compound & symmetry & method & result \\
\hline
CaRh4As12 & Im-3 & r2SCAN & ε_2 at 0.5 eV excluding the intraband (Drude) term 40; ε_2 at 0.75 eV excluding the intraband (Drude) term 17; ε_2 at 1 eV excluding the intraband (Drude) term 8.2; ε_2 at 1.25 eV excluding the intraband (Drude) term 4.9; ε_2 at 1.5 eV excluding the intraband (Drude) term 4.5; ε_2 at 2 eV excluding the intraband (Drude) term 13 \\
In6Pt4Y & I-42m & r2SCAN & ε_2 at 0.5 eV excluding the intraband (Drude) term 8.5; ε_2 at 0.75 eV excluding the intraband (Drude) term 13; ε_2 at 1 eV excluding the intraband (Drude) term 14; ε_2 at 1.25 eV excluding the intraband (Drude) term 24; ε_2 at 1.5 eV excluding the intraband (Drude) term 24; ε_2 at 2 eV excluding the intraband (Drude) term 19 \\
GaCo2Mg & P4/mmm & r2SCAN & ε_2 at 3 eV excluding the intraband (Drude) term 11; ε_2 at 5 eV excluding the intraband (Drude) term 9.7 \\
Zn5Rh6Si & Immm & r2SCAN & ε_2 at 3 eV excluding the intraband (Drude) term 12; ε_2 at 5 eV excluding the intraband (Drude) term 4.6 \\
In3MoZr4 & P4/mmm & r2SCAN & ε_2 at 3 eV excluding the intraband (Drude) term 20; ε_2 at 5 eV excluding the intraband (Drude) term 9.7 \\
Zn2Zr2Y & Cmcm & r2SCAN & ε_2 at 0.5 eV excluding the intraband (Drude) term 47; ε_2 at 0.75 eV excluding the intraband (Drude) term 43; ε_2 at 1 eV excluding the intraband (Drude) term 39; ε_2 at 1.25 eV excluding the intraband (Drude) term 27; ε_2 at 1.5 eV excluding the intraband (Drude) term 26; ε_2 at 2 eV excluding the intraband (Drude) term 23 \\
RuMgLa & C2/m & r2SCAN & ε_2 at 0.5 eV excluding the intraband (Drude) term 47; ε_2 at 0.75 eV excluding the intraband (Drude) term 35; ε_2 at 1 eV excluding the intraband (Drude) term 33; ε_2 at 1.25 eV excluding the intraband (Drude) term 30; ε_2 at 1.5 eV excluding the intraband (Drude) term 29; ε_2 at 2 eV excluding the intraband (Drude) term 21 \\
CaSc4Al5 & P4/mmm & r2SCAN & ε_2 at 3 eV excluding the intraband (Drude) term 13; ε_2 at 5 eV excluding the intraband (Drude) term 5.2 \\
PtRhCa & Imma & r2SCAN & ε_2 at 3 eV excluding the intraband (Drude) term 9.1; ε_2 at 5 eV excluding the intraband (Drude) term 5.3 \\
Pd7Ge2Bi & I4/mmm & r2SCAN & ε_2 at 0.5 eV excluding the intraband (Drude) term 45; ε_2 at 0.75 eV excluding the intraband (Drude) term 40; ε_2 at 1 eV excluding the intraband (Drude) term 38; ε_2 at 1.25 eV excluding the intraband (Drude) term 31; ε_2 at 1.5 eV excluding the intraband (Drude) term 26; ε_2 at 2 eV excluding the intraband (Drude) term 20 \\
Zr5Sn2Si2 & Cmce & r2SCAN & ε_2 at 3 eV excluding the intraband (Drude) term 14; ε_2 at 5 eV excluding the intraband (Drude) term 9.9 \\
ErCuPb & P63mc & r2SCAN & ε_2 at 0.5 eV excluding the intraband (Drude) term 2.5; ε_2 at 0.75 eV excluding the intraband (Drude) term 3.8; ε_2 at 1 eV excluding the intraband (Drude) term 19; ε_2 at 1.25 eV excluding the intraband (Drude) term 17; ε_2 at 1.5 eV excluding the intraband (Drude) term 16; ε_2 at 2 eV excluding the intraband (Drude) term 35 \\
Y5CTe4 & I4 & r2SCAN+rVV10 & ε_2 at 3 eV excluding the intraband (Drude) term 5.9; ε_2 at 5 eV excluding the intraband (Drude) term 10 \\
TaHf2C2 & C2/c & r2SCAN & ε_2 at 0.5 eV excluding the intraband (Drude) term 46; ε_2 at 0.75 eV excluding the intraband (Drude) term 29; ε_2 at 1 eV excluding the intraband (Drude) term 23; ε_2 at 1.25 eV excluding the intraband (Drude) term 18; ε_2 at 1.5 eV excluding the intraband (Drude) term 16; ε_2 at 2 eV excluding the intraband (Drude) term 14 \\
YHfSn & P4/nmm & r2SCAN & ε_2 at 3 eV excluding the intraband (Drude) term 9.9; ε_2 at 5 eV excluding the intraband (Drude) term 9.7 \\
Ga16Ni3Sc4 & P4/mmm & r2SCAN & ε_2 at 0.5 eV excluding the intraband (Drude) term 48; ε_2 at 0.75 eV excluding the intraband (Drude) term 45; ε_2 at 1 eV excluding the intraband (Drude) term 41; ε_2 at 1.25 eV excluding the intraband (Drude) term 41; ε_2 at 1.5 eV excluding the intraband (Drude) term 39; ε_2 at 2 eV excluding the intraband (Drude) term 29 \\